Calculated properties

| compound | symmetry | functional | onset of direct absorption at 1 per μm [eV] | computed onset above band gap [eV] | onset of direct absorption at 10 per μm [eV] | direct absorption at 589 nm [per μm] | efficiency of an ideal solar cell 0.5 μm thick by direct absorption [%] |
|---|---|---|---|---|---|---|---|
| TiSnO3 | P2_1/m | r2SCAN+rVV10 shifted to the HSE06 gap | 3.39 | 0.31 | 3.76 | 0.00 | 1.8 |